Computed values

compound, symmetry, method, result
Ag4Si, I-42m, HSE06, elastic stiffness coefficient c33 142.3 GPa; elastic stiffness coefficient c44 49.65 GPa; Hill-averaged Poisson ratio 0.327
chalcopyrite LiGaSe2, -, PBEsol, elastic stiffness coefficient c33 53.07 GPa; elastic stiffness coefficient c44 26.35 GPa; max. Γ phonon freq. (computed cell) 341.4 cm-1; Hill-averaged Poisson ratio 0.307; longitudinal sound velocity vl (polycrystalline) 3.808 km/s; polycrystalline shear wave velocity 2.008 km/s
Nb3Ru4Ag, I4/mmm, PBEsol, elastic stiffness coefficient c33 337.4 GPa; elastic stiffness coefficient c44 105.3 GPa; Hill-averaged Poisson ratio 0.329; longitudinal sound velocity vl (polycrystalline) 5.891 km/s; polycrystalline shear wave velocity 2.973 km/s; elastic-constant Debye temperature TD 399.6 K
hR24-WB3, -, HSE06, elastic stiffness coefficient c33 499.1 GPa; elastic stiffness coefficient c44 288.9 GPa; Hill-averaged Poisson ratio 0.169; longitudinal sound velocity vl (polycrystalline) 8.161 km/s; polycrystalline shear wave velocity 5.153 km/s; elastic-constant Debye temperature TD 809.5 K